Simulation summary

## wurtzite MgSe(10-10) slab (space group P6₃mc, No. 186), film thickness 7.3 Å
LDA results
remark: doubtful: it includes the strain energy of another functional's geometry
surface energy γ: 0.6 J m-2

## matlockite-type BaFCl(100) slab (space group P4/nmm, No. 129), film thickness 11.1 Å
PBE results
surface energy γ: 0.4 J m-2

## hcp Ag(0001) slab (space group P6₃/mmc, No. 194), film thickness 14.5 Å
WC results
remark: doubtful: it includes the strain energy of another functional's geometry
surface energy γ: 1.0 J m-2
measured: Ag (Fm-3m): mean surface energy 1.14 J/m²

## orthorhombic GaIn₂As₂Sb(010) slab (space group Imm2, No. 44), film thickness 19.6 Å
PBEsol results
remark: doubtful: it includes the strain energy of another functional's geometry
surface energy γ: 0.6 J m-2

## VN (space group P63mc), (11-20) surface, 8.9 Å film
BLYP results
surface energy γ: 1.2 J m-2

## γ''-NbNi3 (space group I4/mmm), (100) surface, 3.6 Å film
vdW-DF-C09 results
remark: doubtful: it includes the strain energy of another functional's geometry
surface energy γ: 3.3 J m-2

## orthorhombic NbTiO₄(100) slab (space group Cmmm, No. 65), film thickness 13.2 Å
PBEsol results
surface energy γ: 0.7 J m-2

## trigonal Cr₂C(10-10) slab (space group P-3m1, No. 164), film thickness 4.9 Å
PBE results
remark: doubtful: it includes the strain energy of another functional's geometry
surface energy γ: 3.0 J m-2

## monoclinic Ni₃PdSi₄(010) slab (space group P2₁/m, No. 11), film thickness 3.4 Å
r²SCAN results
remark: doubtful: it includes the strain energy of another functional's geometry
surface energy γ: 1.7 J m-2

## B32 ZnLi(111) slab, film thickness 14.2 Å
revPBE results
remark: doubtful: it includes the strain energy of another functional's geometry
surface energy γ: 0.8 J m-2

## alpha-Bi2Pd (space group C2/m), (001) surface, 11.2 Å film
SevenNet-l3i5 (machine-learned potential) results
surface energy γ: 0.3 J m-2

## NiCuAl2 (space group P4/mmm), (110) surface, 8.2 Å film
PBE results
remark: doubtful: it includes the strain energy of another functional's geometry
surface energy γ: 1.2 J m-2